Computed values

We ran RPBE on rescaled r2SCAN geometries on the V_Sc–S complex in cubic ScAl [Pm-3m, #221] (remark: not checked against measurements) and found that its log10 of the vacancies per host atom needed to trap half of the S (100 °C) is -8.4, its log10 of the vacancies per host atom needed to trap half of the S (400 °C) is -5.3 and its log10 of the vacancies per host atom needed to trap half of the S (800 °C) is -3.9.